| Compound | Symmetry | Method | Formation energy [eV/atom] |
|---|---|---|---|
| LiSrMgN2 | #156 | r2SCAN+rVV10 | -0.57 |